In2S3 [R-3c], +4.5% shear strain between [0001] and [1-100] / r2SCAN+rVV10 / strain energy: 3.203 meV/atom / shear stress component: 1.026 GPa
LiAg3I4 [I-42m], +3% biaxial strain in the (001) plane / DFT-PBEsol / static k value: 6.5
ZrTa3Al2C2 [P3m1] / PET-OMAD-S (machine-learned potential) / bulk modulus: 165 GPa
Ga2AlAsSb2 [Imm2] / DFT (LDA) / mean atomic volume: 26.0 Å³ per atom
ilmenite-type zinc metagermanate [R-3] / MACE-MPA-0 (machine-learned potential) / mean atomic volume: 10.3 Å³ per atom
In2Ga3P4Sb [R3m], under biaxial strain of +0.8% in the (0001) plane / PBE0 / calculated VBM–CBM gap: 0.97 eV
calcium metavanadate (CaV2O6) [C2/m] / DFT-r2SCAN / calculated direct band gap: 3.236 eV
BeMgZn2S4 [P-42m], -1% biaxial strain in the (100) plane / DD-r2SCANH / calculated VBM–CBM gap: 4.87 eV
Sn3Ge8Pb [P3m1], -2.25% biaxial strain in the (11-20) plane / MACE-MPA-0 (machine-learned potential) / frequency of the lowest Γ-point optical mode (negative values denote imaginary frequencies): 27.39 cm⁻¹
LiICl2 [R-3m] / rMS-RPBEl (remark: doubtful: it relaxed to a cell whose proportions differ from the given one's by over 8%) / mean atomic volume: 53.4 Å³ per atom
BaAu2GaGe [I-4m2] / SevenNet-0 (machine-learned potential) / GH: 15.35 GPa / VRH Young's modulus: 42.67 GPa / C11: 86.72 GPa / C12: 54.26 GPa / C13: 55.37 GPa / C33: 77.45 GPa
HfLiZn [P-6m2] / PET-OMat-S (machine-learned potential) / frequency of the lowest Γ-point optical mode (negative values denote imaginary frequencies): 87.57 cm⁻¹